Crystal	System	Functional	Remark	Shortest adsorbate–surface Ga–O distance (Ga of the adsorbate, O of the surface) [Å]	Shortest adsorbate–surface Cl–H distance (Cl of the adsorbate, H of the surface) [Å]	Maximum Ga-Cl bond strain in the molecule on adsorption [%]	sum of the Bader net atomic charges over the adsorbed molecule [e]
amorphous SiO2 film surface with an areal OH density of 4.1/nm²	GaCl3 adsorbed, 1.45 nm² supercell	r2SCAN+rVV10	one patch of a glass that a learned potential made; the slab has a lower form	1.99	2.29	4	-0.07